Calculated properties

formula	symmetry	theory	volume [Å³/atom]
Zr8Pd5Pt3Sn2Ge2Si4	Cm, #8	PBEsol	19.2